Simulation summary

At the r2SCAN level, Au6Ag5 (C2/m) shows an Ag 4d projected DOS at the Fermi level (states/eV per Ag atom) of 0.041 and an Au 5d projected DOS at the Fermi level (states/eV per Au atom) of 0.073.
At the r2SCAN level, CoTa4As (P4/mcc) shows a Fermi-level density of states g(EF) in the presence of SOC of 0.39 per eV per atom.